Calculated properties

According to PET-OMat-S (machine-learned potential), cubic CsCdCl3 has a bulk modulus of 29 GPa.